Cd$_{2}$GeSe$_{4}$ (Fmm2)
functional: hybrid DFT (HSE06)
calculated band gap: 2.31 eV

C7H5ClO2 (P21)
functional: DFT-LDA
calculated band gap: 2.32 eV

Co$_{2}$Pd$_{3}$Pt$_{4}$ (C2/m)
functional: DFT (r2SCAN)
calculated band gap: 0.00 eV

CoGaNiTa (F-43m)
functional: HSE12s
calculated band gap: 0.00 eV

MoNi$_{3}$ (Pm-3n)
functional: DFT (PBEsol)
calculated band gap: 0.00 eV

Cu$_{4}$Mg$_{3}$Sn (I4/mmm)
functional: hybrid DFT (HSE06)
calculated band gap: 0.00 eV

AgNaSiTe$_{4}$Zn (I-4)
functional: hybrid DFT (HSE06)
calculated band gap: 1.19 eV

N$_{2}$Si (Pa-3), -2.4% (001) biaxial strain
functional: DD-PBE0
calculated band gap: 7.22 eV

NbTe4 (P4/mcc), +2.25% uniaxial strain along [001], other dimensions held
functional: hybrid DFT (HSE06)
calculated band gap: 0.00 eV
measured: unstrained NbTe4 (P4/mcc): band gap 0 eV (metallic, no gap)

CrB-type BV, -3% strain applied along the [010] axis
functional: DFT (r2SCAN)
calculated band gap: 0.00 eV
measured: unstrained BV (Cmcm): band gap 0 eV (metallic, no gap)

Ag$_{3}$Ta$_{2}$ (I4/mmm)
functional: BLYP
calculated band gap: 0.00 eV

CuPt$_{4}$RhTi$_{6}$ (Cmmm)
functional: DFT (PBEsol)
remark: doubtful: it relaxed to a cell whose proportions differ from the given one's by over 8%
calculated band gap: 0.00 eV

Ag$_{2}$GeHgSe$_{4}$ (Pmn2$_{1}$), +1% (001) biaxial strain
functional: hybrid DFT (HSE06)
calculated band gap: 0.57 eV

BaNiIrSi2 (I-4m2)
functional: PBEsol+DMFT
calculated band gap: 0.00 eV

BiInSe$_{2}$ (R3m), uniaxially strained by +1.5% along [1-100], zero transverse strain
functional: r²SCAN+rVV10
calculated band gap: 0.56 eV

TiNb2Ru4Al (R-3m), -2% biaxial strain in the (0001) plane
functional: hybrid DFT (HSE06)
calculated band gap: 0.00 eV